Simulation summary

According to r2SCAN, Sn on Ga's site near the interface of amorphous HfO2 on amorphous InGa3Zn2O8 (6.3 Å into the amorphous InGa3Zn2O8 from interface 1) (remark: one site in one model; shallow levels aren't counted) has a stable charge q between the valence and conduction band edges of a-InGa3Zn2O8 of 1 e.